First-principles data

When an ordered monolayer of the amine C8H19N (R-NH2 → RNH2*, R = octyl) on clean (001) surface of tetragonal, β-Mo₂N-structured W₂N (3.64 molecules per nm², 2 per cell) is calculated with rev-vdW-DF2 (remark: this kind of calculation missed its lab check; such tilts were far too large), the mean tilt angle θ of the tails relative to the surface normal is 50 degrees.
We ran r2SCAN+rVV10 on rev-vdW-DF2 geometries on an ordered monolayer of the amine C12H27N (R-NH2 → RNH2*, R = dodecyl) on bare tetragonal SrTiO3(001), SrO-ended (4.95 molecules per nm², 3 per cell) (remark: this kind of calculation missed its lab check; such changes were mostly too negative) and found that its work function shift ΔΦ on coating (vacuum-level step, excluding band bending) is -0.35 eV.
When the reactant complex of the gas-phase protolysis MnCp2 + CH3CH2OH → Mn(CH3CH2O)Cp + CpH (sextet) is calculated with ωB97X-D3(BJ) (remark: a ground state's spin is unsure), the relative entropy at 298 K and 1 bar (vs. separated reactants) is -153.2 J/(mol K).
When the band of the Si-O stretch of O bonded to B and Si (mixed with the B-Cl stretch of Cl bonded to B; one mode per cell) at the reacting site after the step O-SiMe3* + BCl3 → O-BCl2* + SiMe3Cl (earlier: SiMe3(NMe2) binds at O-H and loses NMe2 as HNMe2) on α-cristobalite SiO2(101) with 4.9 single silanols per nm² (1.6 nm² cell) is calculated with rev-vdW-DF2 (remark: such values missed their lab check in r2SCAN+rVV10; the product may have lower forms), the harmonic vibrational wavenumber ν̃ is 837 cm⁻¹.
We ran r2SCAN meta-GGA on an O atom (bonded to 2 In and 1 Ga; 2.68 Å from the defect) at interstitial H (charge -1; as H on metal; nearest metals Ga at 1.6 Å, Zn at 1.8 Å, In at 2.5 Å, Zn at 2.7 Å and Ga at 3.1 Å) in amorphous In-Ga-Zn oxide (In:Ga:Zn = 4:1:1) (remark: not checked against measurements; a learned potential made the glass; usually not the lowest form at this charge; includes a lasting rearrangement of the glass; without the cell's charged background, about 0.2 eV higher per unit of positive charge; with the core hole its sign may differ) and found that its O 1s XPS binding energy shift (initial-state approximation) referenced to the mean of all O sites in the defect-free film is -0.02 eV and its initial-state O 1s core-level binding energy shift relative to the same atom in the defect-free structure is 0.25 eV.
When substitutional oxygen on the carbon site in the vicinity of the polar-face 4H-SiC/SiO₂ interface (6.2 Å into the 4H-SiC from interface 2, the C face, (000-1), of 4H-SiC against SiO2, at a site bonded to 4 Si) is calculated with HSE06 hybrid DFT (remark: one site in one model; this method missed its lab check), the +2/+1 CTL referenced to the 4H-SiC VBM is 2.08 eV, the energy of the 4H-SiC CBM above the +2/+1 transition level is 1.05 eV, the trap energy E_T − E_V for the +2/+1 transition, with respect to the a-SiO₂ valence band is 4.53 eV, the E_CBM(a-SiO₂) − ε(+2/+1) is 2.94 eV, the +1/0 CTL referenced to the 4H-SiC VBM is 2.38 eV and the energy of the 4H-SiC CBM above the +1/0 transition level is 0.75 eV.
When an aluminum dopant on a gallium site next to a calcium dopant on a gallium site in wurtzite gallium mononitride (charge +1, spin 1, about C1 symmetry, nucleus: Al with 4 N at 1.85 to 1.91 Å, part of the defect, 4.0 Å from the atom with the most spin) is calculated with r2SCAN on HSE06 geometries (remark: the isotropic part lacks core polarization), the isotropic hyperfine parameter a for ²⁷Al is -2.23 MHz and the ²⁷Al dipolar hyperfine coupling b (A_∥ = a_iso + 2b) is 0.19 MHz.
When a nitrogen dopant on an oxygen site next to a sodium dopant on a magnesium site in magnesium monoxide (MgO) (No. 225) (charge 0, spin 1, about C2v symmetry, nucleus: Mg with 5 O at 2.02 to 2.12 Å and 1 N at 2.22 Å, 2.22 Å from the atom with the most spin, mean of 4 alike) is calculated with DD-PBE0 on HSE06 geometries, the ²⁵Mg quadrupolar coupling constant C_Q is 2.38 MHz and the spin density integrated over the atom's Voronoi cell is 0.007 electrons.
We ran HSE06 ΔSCF on r2SCAN geometries on interstitial Pt in zinc-blende GaAs (F-43m) (charge 0, atom: As with 4 Ga at 2.43 to 2.63 Å and 1 Pt at 2.51 Å, 2.5 Å from the defect) (remark: such values missed their lab check; one k-point can split like atoms by about 0.3 eV) and found that its As 3d XPS chemical shift relative to the defect-free host is -0.15 eV.
We ran ωB97M-V/SMD//B3LYP-D4 on the F⁻ cleavage of the Si-O bond in Si(C₂H₅)(CH₃)₂-OSiH₃ in aqueous solution, a cluster representing a silylated oxide or low-k film (3 further explicit waters, etchant at 1 mol/L, associative path) (remark: this method missed its lab check; the change with temperature is unreliable) and found that its Gibbs energy of activation at 80 °C taken as the largest increase from the reactants or any preceding minimum is 100.2 kJ mol⁻¹ and its log10 of the reaction rate per bond in 1/s from the Eyring equation at 80 °C with 1 M etchant is -2.0.
When the band of the O-H stretch of hydrogen-bonded OH bonded to Ga and In (the higher in wavenumber of 2 such; one mode per cell) at the reacting site after the step O-H* + O-WF5* → (O)2WF4* + HF (earlier: WF6 binds at O-H and loses F as HF) on amorphous InGaZnO₄ surface model (OH coverage = 6.9 nm⁻²) (1.2 nm² cell) is calculated with r2SCAN+rVV10 (remark: such values missed their lab check in r2SCAN+rVV10; one small patch, and a learned potential made the glass; the product may have lower forms; rough for a hydrogen-bonded group), the anharmonic frequency (Morse estimate) is 3365 cm⁻¹.
We ran LDA on r2SCAN+rVV10 geometries on a short-circuited thin-film capacitor of (001)-oriented P4mm PbTiO₃ contacted by the RuO₂ planes of two SrRuO₃(001) electrodes (17 cation planes thick, ending in PbO, cubic perovskite SrRuO3 strained to fit the film, abrupt single-domain model, with Ca in place of all the outermost cations at its top interface, polarized away from the top interface) (remark: the same calculation in HSE06 missed its lab check; sensitive to spin; a band edge is near the Fermi level in r2SCAN+rVV10, so carriers may spill into the film) and found that its electron injection barrier at the electrode from which the polarization points away is 1.13 eV, its electron injection barrier at the electrode to which the polarization points is -0.12 eV, its E_F − E_V at the interface that the polarisation points away from is 0.44 eV and its p-type Schottky barrier with polarisation pointing towards the interface is 1.69 eV.
We ran r2SCAN+rVV10 + harmonic transition-state theory on rescaled rev-vdW-DF2 geometries and vibrations on inward diffusion of F at the Rh(111) surface (the most weakly bound atom of an adsorbed layer of 5.3 F atoms/nm² (3 per cell), with the others left on the surface, from its most stable site on the surface to that 2.15 to 4.3 Å deep) (remark: not checked against measurements; the slab may have a lower magnetic state; a lower route may have been missed) and found that its log₁₀ rate constant (s⁻¹) at 200 °C is -51.0, its log₁₀ rate constant (s⁻¹) at 300 °C is -40.0 and its log₁₀ rate constant (s⁻¹) at 400 °C is -32.3.
When the Ti₅Si₃(0001) slab with one Zr atom substituted at the Ti site 5.1 Å below its Si/Ti-terminated surface is calculated with rev-vdW-DF2, the vertical position of Zr above the clean surface's outermost atoms is -5.09 angstrom, the Zr displacement from the ideal lattice site is 0.08 angstrom, the distance from the zirconium atom to its nearest silicon neighbor is 2.62 angstrom, the distance from the zirconium atom to its nearest titanium neighbor is 3.15 angstrom, the net Bader charge of Zr is 0.93 e and the maximum host-atom displacement is 0.10 angstrom.
When gaseous MnCp(CO)2(PH3) (name: dicarbonyl(cyclopentadienyl)(phosphine)manganese) is calculated with r2SCAN-D4//ωB97X-D3(BJ) (remark: not checked against measurements; another form is lower in this method), the VDE (fragmented anion, loosely held together) is 1.91 eV.
We ran PBEsol on HSE06 geometries on a substitutional platinum atom in alpha-germanium (at the measured lattice, charge +1, spin 1/2, about C3v symmetry) (remark: sensitive to the k-mesh) and found that its total spin population on the Ge atoms is 0.80 electrons and its total spin population on the Pt atoms is 0.20 electrons.
When Mo5Si3 (I4/mcm) (W5Si3-type structure, in tension along [110], other stresses relaxed) is calculated with r2SCAN meta-GGA (remark: past the first instability in r2SCAN), the transverse strain perpendicular to the loading direction and to [001] at 12.5% tensile strain is -3.3 %, the transverse strain perpendicular to the loading direction and to [001] at 15% tensile strain is -3.9 %, the transverse strain perpendicular to the loading direction and to [001] at 17.5% tensile strain is -4.4 %, the transverse strain perpendicular to the loading direction and to [001] at 20% tensile strain is -4.9 % and the transverse strain perpendicular to the loading direction and to [001] at 22.5% tensile strain is -5.4 %.
When an iron dopant on a boron site in c-boron nitride (charge -1, spin 2, about D2d symmetry, nucleus: N with 3 B at 1.50 to 1.51 Å and 1 Fe at 1.84 Å, 1.84 Å from the atom with the most spin, mean of 4 alike) is calculated with HSE06 hybrid DFT, the ¹⁴N Fermi contact hyperfine constant is 0.35 MHz, the nitrogen-14 anisotropic hyperfine parameter (A∥ − a)/2 is 1.09 MHz, the ¹⁴N nuclear quadrupole coupling constant is -2.47 MHz, the η_Q is 0.07, the spin density integrated over the atom's Voronoi cell is 0.083 electrons and the s-orbital spin population in the atom's PAW sphere is 0.001 electrons.
When SiH₂I₂* → SiHI₂* + H* on Ni/Si-terminated NiSi(111) with 8.6 preadsorbed CO per nm² (1.16 nm² cell) is calculated with RPBE//rev-vdW-DF2 (remark: the surface itself rearranges; the layer rearranges into a higher form than its reference, and a lower one may exist; the barrier may be too low, as DFT didn't follow the whole path), the reverse activation barrier from the separately adsorbed products is 1.85 eV and the apparent activation barrier, referenced to the gas-phase reactant is 3.25 eV.
We ran DFT (PBEsol) on vacancy-compensated Ga-doped Pca2₁ ZrO₂, Ga on 6.25% of cation sites and vacancies on 1.56% of O sites ((111) film at +1% biaxial strain, one quasi-random Zr30Ga2O63 cell, uniform polarization reversal with oxygen crossing the cation planes, through Pbcm) (remark: not checked against measurements) and found that its switching barrier E_b is 137.7 meV per formula unit, its energy difference between the reversed and initial states at fixed dopant positions is 11.3 meV per formula unit and its ferroelectric polarization P_s along c, half of the total reversal 2P_s is 72.1 μC/cm².
We ran r2SCAN meta-GGA on an O atom (bonded to 2 In and 1 Ga; 3.62 Å from the defect) at interstitial H (charge -1; as a hydroxyl; nearest metals Ga at 2.4 Å, Ga at 2.5 Å, In at 3.1 Å, Ga at 3.3 Å and Ga at 3.3 Å) in amorphous In-Ga-Zn-O (In:Ga:Zn = 1:2:1) (remark: such values missed their lab check; a learned potential made the glass; metals trap two of the electrons, and in HSE06 such forms are almost never as stable as charge +1; includes a lasting rearrangement of the glass) and found that its ¹⁷O quadrupolar coupling constant C_Q is 4.53 MHz and its asymmetry parameter η of the electric field gradient tensor is 0.68.
We ran r2SCAN+rVV10 on the band of the symmetric Ni-Mo stretch of Mo bonded to Cl, three Ni and two O (mixed with the motion of the slab's own bonds; one mode per cell) at the reacting site after the step MoO2Cl2 → MoO2Cl* + Cl* on bare Ni(111) (0.8 nm² cell) (remark: such values missed their lab check in r2SCAN+rVV10; the product may have lower forms) and found that its harmonic vibrational wavenumber ν̃ is 304 cm⁻¹.
We ran HSE06 hybrid DFT on a carbon dopant on a silicon site next to a magnesium dopant on a silicon site in β-trisilicon tetranitride (No. 176) (in its lowest form at each charge) (remark: not checked against measurements) and found that its V_rel (q = -2, E_F = VBM) is 5.2 Å3, its relaxation volume of the defect with charge -2, electron chemical potential at the CBM is 0.8 Å3, its rate of change of the formation energy with equibiaxial tensile strain in (001), charge -2, Fermi level at the top of the valence band is -181 meV/%, its dE_f/dε for uniaxial stress ∥ [100] (ε > 0 in tension, q = -2, E_F = E_VBM, min. over orientations) is -153 meV/% and its maximum strain derivative of the defect formation energy over orientations, uniaxial tension along [100], charge state -2, Fermi level at the VBM is 71 meV/%.
We ran r2SCAN meta-GGA on W migration by the vacancy mechanism in HfC (Fm-3m) (on Hf's site, paired with a vacancy of Hf) (remark: this method missed its lab check; a lower path may be missing) and found that its extrinsic diffusion activation energy (fixed vacancy concentration) is 5.40 eV.